Calculated properties

| crystal | case | functional | remark | ΔΔE_TS (covered − clean, each vs. gas phase) [eV] |
|---|---|---|---|---|
| reaction Rh(acac)(cod)* → Rh(acac)* + cod* on Rh(111) precovered with 10.2 Si per nm² | 1.57 nm² cell, acac: acetylacetonate, cod: 1,5-cyclooctadiene | r2SCAN+rVV10//rev-vdW-DF2 | the same calculation in rev-vdW-DF2 missed its lab check on clean surfaces' barriers; the barrier may be far too high, as the path may not begin at the reactant's lowest pose; the surface itself rearranges; the clean surface's value is doubtful; only an estimate, as no saddle converged; the slab's lower magnetic state isn't used; it binds differently on the clean surface | -0.61 |
| C-precovered Mo(321) (7.2 × 10¹⁴ C cm⁻²): H2* → 2 H* | 1.11 nm² cell | r2SCAN+rVV10//rev-vdW-DF2 | the same calculation in rev-vdW-DF2 missed its lab check on clean surfaces' barriers; the surface itself rearranges; the clean surface's value is doubtful | 0.01 |
| surface reaction NH3_ads → NH2_ads + H_ads on Ru(10-15) with 8.9 × 10¹⁴ cm⁻² of preadsorbed O | 1.35 nm² cell | optB88-vdW//rev-vdW-DF2 | the same calculation in rev-vdW-DF2 missed its lab check on clean surfaces' barriers; the barrier may be too high, as the path starts above the reactants' lowest state; the layer rearranges into a higher form than its reference, and a lower one may exist; the search may have missed a lower arrangement of the layer | 0.52 |
| the reaction AlH3(N(CH3)3)* → AlH2(N(CH3)3)* + H* on Al-terminated θ-CuAl2(001) precovered with 1.1 acac per nm² | 1.83 nm² cell, acac: acetylacetonate | optB88-vdW//rev-vdW-DF2 | the same calculation in rev-vdW-DF2 missed its lab check on clean surfaces' barriers; the clean surface's cell may differ in width | -0.01 |
| the reaction Ir(EtCp)(cod)* + O* → Ir(cod)* + cyclo[C(CH2CH3)(O)CHCHCHCH]* on Ir(111) precovered with 5.0 O per nm² | 1.61 nm² cell, cod: 1,5-cyclooctadiene | optB88-vdW//rev-vdW-DF2 | the same calculation in rev-vdW-DF2 missed its lab check on clean surfaces' barriers; only an estimate, as no saddle converged; the clean surface's cell may differ in width; DFT didn't follow the whole path; the clean surface's value is doubtful | 1.49 |
| reaction AlH3(N(CH3)3)* → AlH3* + N(CH3)3* on Al/Ni-terminated NiAl(110) precovered with 1.8 (Cp) per nm² | 1.64 nm² cell | RPBE//rev-vdW-DF2 | only an estimate, as no saddle converged; the clean surface's cell may differ in width; the clean surface's value is doubtful | -0.02 |
| reaction HBr* → Br* + H* on Si-terminated C54-TiSi2(111) precovered with 18.4 Si per nm² | 1.36 nm² cell | rev-vdW-DF2 | this method missed its lab check on clean surfaces' barriers; the surface itself rearranges; the layer rearranges into a lower form than its reference; the layer is metastable; a lower path, on which other bonds change too, may exist; the clean surface's value is doubtful | -0.25 |
| reaction Mo((CH3)3CN)2(N(CH3)2)2* → Mo((CH3)3CN)(N(CH3)2)2* + (CH3)3CN* on Si-terminated tetragonal MoSi2(112) precovered with 15.7 Si per nm² | 1.65 nm² cell | RPBE//rev-vdW-DF2 | the surface itself rearranges; the layer rearranges into a lower form than its reference; the search may have missed a lower arrangement of the layer; the layer is metastable; the clean surface was searched harder than the layer; only an estimate, as no saddle converged; it binds differently on the clean surface; the clean surface's value is doubtful | -0.54 |